Compound  Case  Method  Remark  Result
hydroxylated monoclinic ZrO2(-111) with 4.5 bridging OH nm⁻²  reaction Ru(acac)2(CO)2 → Ru(acac)2(CO)* + CO (Ru(acac)2(CO)2 = bis(acetylacetonato)dicarbonylruthenium), surface cell area 1.33 nm²  ωB97M-V//r²SCAN+rVV10  not checked against measurements  energy of the adsorbed products relative to the separated reactants -1.20 eV; reaction energy from the separated reactants to the separated products -0.63 eV; ΔE_rxn (separated reactants → separated products, surface annealed) -1.06 eV; reaction energy for desorption of the gaseous product 0.57 eV
Ru(0001) (clean surface)  reaction [C4H9S]* + Al(iBu)3 → iBu* + [C4H9S]Al(iBu)2 (Al(iBu)3 = triisobutylaluminium) at a full inhibitor layer of butanethiol (bound by BuSH → C4H9S* + ½ H2; 5.7 per nm²), less one molecule per cell,, surface cell area 1.57 nm²  rev-vdW-DF2//r²SCAN+rVV10  not checked against measurements  energy of the adsorbed products relative to the separated reactants 1.00 eV
OH-terminated amorphous SiO2 (4.1 OH nm⁻²)  reaction [C4H12NSi]* + RuCpEt(CO)2 → [C4H12NSi]Ru(C5H5)Et(CO)* + CO (RuCpEt(CO)2 = dicarbonyl(cyclopentadienyl)(ethyl)ruthenium) at a full inhibitor layer of bis(dimethylamino)dimethylsilane (bound by SiMe2(NMe2)2 + H* → SiC4H12N* + C2H7N; 2.1 per nm²), surface cell area 1.45 nm²  rev-vdW-DF2//r²SCAN+rVV10  not checked against measurements; one patch of a glass that a learned potential made; the slab has a lower form  energy of the adsorbed products relative to the separated reactants 1.02 eV; reaction energy from the separated reactants to the separated products 1.18 eV
W(110) (clean surface)  reaction C8H20NSi* → CH2* + C7H18NSi* at a full inhibitor layer of butyl(dimethylamino)dimethylsilane (bound by SiMe2(nBu)(NMe2) → SiC8H20N* + ½ H2; 2.0 per nm²), surface cell area 1.48 nm²  optB88-vdW//r²SCAN+rVV10  r2SCAN+rVV10 missed its lab check on layers' densities and losses; the products may lie far above their lowest places  reaction energy with products adsorbed -0.72 eV
(2×1)-O/Mo(110) with 1/2 ML of O at 3-fold sites  reaction [C4H9S]* + MoO2Cl2 → Cl* + [C4H9S]MoO2Cl at a full inhibitor layer of butanethiol (bound by BuSH → C4H9S* + ½ H2; 5.0 per nm²), less one molecule per cell,, surface cell area 1.82 nm²  optB88-vdW//r²SCAN+rVV10  not checked against measurements; the reference layer relaxed to a lower form  energy of the adsorbed products relative to the separated reactants -0.74 eV
OH-terminated amorphous HfO2 (6.7 OH nm⁻²)  reaction GaCl3 → GaCl2* + Cl*, surface cell area 1.19 nm²  r²SCAN+rVV10  not checked against measurements; one patch of a glass that a learned potential made; other bonds change too  energy of the adsorbed products relative to the separated reactants -2.12 eV
amorphous MoO3 with 4.1 OH per nm² (a model of molybdenum's native oxide), carrying the product of Ru(chd)(CO)3 → Ru(chd)(CO)2* + CO  reaction Ru(chd)(CO)2* + H2 → Ru(chd)(CO)2(H2) (which leaves the surface), surface cell area 1.46 nm²  rev-vdW-DF2//r²SCAN+rVV10  not checked against measurements; its electronic state is in doubt; one patch of a glass that a learned potential made; the precursor's own reaction is doubtful  energy of the adsorbed products relative to the separated reactants 0.39 eV; reaction energy for desorption of the gaseous product 0.82 eV
TiN (100), bare  reaction [C3H7O]* + MoO2Cl2 → Cl* + [C3H7O]MoO2Cl at a full inhibitor layer of isopropanol (bound by iPrOH → C3H7O* + ½ H2; 5.0 per nm²), less one molecule per cell,, surface cell area 1.78 nm²  r²SCAN+rVV10  not checked against measurements; in the adsorbed product the ligand only bridges to the surface  energy of the adsorbed products relative to the separated reactants -1.39 eV
hydrogen-terminated silicon (110) surface with one H atom on each topmost Si  reaction Si-H* + RuCp2 → Si-Ru(C5H5)* + CpH (RuCp2 = bis(cyclopentadienyl)ruthenium), surface cell area 1.25 nm²  r²SCAN+rVV10  not checked against measurements; the gaseous product is hardly bound there  energy of the adsorbed products relative to the separated reactants 1.65 eV
Rh(111) (clean surface)  reaction [C4H9S]* + MoO2Cl2 → Cl* + [C4H9S]MoO2Cl at a full inhibitor layer of butanethiol (bound by BuSH → C4H9S* + ½ H2; 7.0 per nm²), less one molecule per cell,, surface cell area 0.99 nm²  r²SCAN+rVV10  not checked against measurements; r2SCAN+rVV10's magnetism here may be an artefact; the reference layer relaxed to a lower form  energy of the adsorbed products relative to the separated reactants 0.79 eV
Cu(111) (clean surface)  reaction Hf(NMe2)4 → Hf(NMe2)3* + NMe2* (Hf(NMe2)4 = tetrakis(dimethylamido)hafnium) at a full inhibitor layer of butanoic acid (bound by nPrCOOH → C4H7O2* + ½ H2; 6.1 per nm²), less one molecule per cell,, surface cell area 1.48 nm²  rev-vdW-DF2//r²SCAN+rVV10  not checked against measurements; a surface atom is drawn up, over an unknown barrier; the inhibitors move aside, over an unknown barrier  energy of the adsorbed products relative to the separated reactants 2.29 eV
wurtzite CoO(0001) with 5.7 bridging OH per nm² (a model of cobalt's native oxide)  reaction C6H11O* + H2O → C6H12O + OH* at a full inhibitor layer of 3-hexyne (bound by hexyne + H* → C6H11*; 2.8 per nm²), 1.40 nm² cell  rev-vdW-DF2//r²SCAN+rVV10  r2SCAN+rVV10 missed its lab check on layers' densities and losses; this method nearly closes the oxide's gap  energy of the adsorbed products relative to the separated reactants 0.13 eV; reaction energy from the separated reactants to the separated products 0.69 eV; reaction energy for desorption of the gaseous product 0.57 eV